Formula	Case	Functional	Remark	Result
Co(acac)2 adsorbed on Co/Si-terminated CoSi(100) precovered with 20.5 Co per nm²	1.56 nm² cell, acac: acetylacetonate	rev-vdW-DF2	this method missed its lab check on clean surfaces	binding energy to the surface (negative if bound) -3.85 eV; coverage-induced change in adsorption energy from the clean surface (positive if weaker) -0.95 eV
Ru(EtCp)2 adsorbed on Ru(10-15) precovered with 11.8 H per nm²	1.69 nm² cell	r2SCAN+rVV10//rev-vdW-DF2	the same calculation in rev-vdW-DF2 missed its lab check on clean surfaces; an adsorbate's ring lies on the surface, and has nearly left its metal; an adsorbed state may be short-lived	binding energy to the surface (negative if bound) -2.25 eV; coverage-induced change in adsorption energy from the clean surface (positive if weaker) 1.39 eV
atomic I adsorbed on Si-terminated MnP-type RhSi(011) (axes b < a < c) precovered with 4.4 PF3 per nm²	1.58 nm² cell	r2SCAN+rVV10//rev-vdW-DF2	the same calculation in rev-vdW-DF2 missed its lab check on clean surfaces	binding energy to the surface (negative if bound) -2.33 eV; coverage-induced change in adsorption energy from the clean surface (positive if weaker) 0.26 eV
Si(OEt)4 adsorbed on bare TiN(111), ending in Ti	coverage 0.68 per nm², intact	r2SCAN+rVV10	this method missed its lab check; the slab's magnetism is unchecked; the slab's magnetism is probably much exaggerated; at best metastable, as a reacted form is lower in r2SCAN+rVV10	ΔE_ads (negative means binding) -2.65 eV
MoBr₄ on N(CH₃)₂-precovered (4.0 nm⁻²) Si-terminated tetragonal MoSi₂(112)	1.24 nm² cell	RPBE//rev-vdW-DF2	the same calculation in rev-vdW-DF2 missed its lab check on clean surfaces; an adsorbed state may be short-lived	binding energy to the surface (negative if bound) 0.44 eV
HCN(ads) on Si-terminated t-WSi₂(112) with preadsorbed Si (14.5 nm⁻²)	1.24 nm² cell	optB88-vdW//rev-vdW-DF2	the same calculation in rev-vdW-DF2 missed its lab check on clean surfaces; an adsorbed state may be short-lived; the search may have missed a lower arrangement of the layer	binding energy to the surface (negative if bound) -1.70 eV
ScBr3 adsorbed on Al/Sc-terminated Al3Sc(111) precovered with 16.4 Al per nm²	1.16 nm² cell	r2SCAN+rVV10//rev-vdW-DF2	the same calculation in rev-vdW-DF2 missed its lab check on clean surfaces; the surface itself rearranges	binding energy to the surface (negative if bound) -2.79 eV; coverage-induced change in adsorption energy from the clean surface (positive if weaker) 0.58 eV
CH₃OH on Ir(111) with 2.9 preadsorbed CH₂CHCH₂ per nm²	1.03 nm² cell	r2SCAN+rVV10//rev-vdW-DF2	the same calculation in rev-vdW-DF2 missed its lab check on clean surfaces	binding energy to the surface (negative if bound) -0.61 eV
IrCl(CO)₃ adsorbed on an IrSi(011) slab (axes b < a < c), Si-terminated and precovered with 7.6 Cl per nm²	1.57 nm² cell	RPBE//rev-vdW-DF2	the same calculation in rev-vdW-DF2 missed its lab check on clean surfaces; a bond is so stretched that an adsorbate may be little more than its pieces; the layer rearranges into a higher form than its reference, and a lower one may exist; an adsorbed state may be short-lived; it may split as it lands	binding energy to the surface (negative if bound) 2.04 eV; coverage-induced change in adsorption energy from the clean surface (positive if weaker) 3.61 eV
SiH₃Cl adsorbed on a Ni/Si-terminated NiSi(111) slab already carrying 1.3 iPr-amd per nm²	1.54 nm² cell, iPr-amd: N,N'-diisopropylacetamidinate	optB88-vdW//rev-vdW-DF2	the same calculation in rev-vdW-DF2 missed its lab check on clean surfaces; an adsorbed state may be short-lived	binding energy to the surface (negative if bound) -0.60 eV
Co(EtCp)2 adsorbed on Si-terminated CoSi2(111) precovered with 4.7 I per nm²	1.49 nm² cell	rev-vdW-DF2	this method missed its lab check on clean surfaces; includes a transfer of charge that depends on the cell, and is probably overstated	binding energy to the surface (negative if bound) -1.55 eV; coverage-induced change in adsorption energy from the clean surface (positive if weaker) 0.29 eV
MoF₆ adsorbed at the bare (101̄0) facet of AlN	coverage 1.08 per nm², intact	HSE06-D3//r2SCAN+rVV10	not checked against measurements; the gap nearly closes, so it's sensitive to the cell and method; at best metastable, as a reacted form is lower in r2SCAN+rVV10	ΔE_ads (negative means binding) -3.03 eV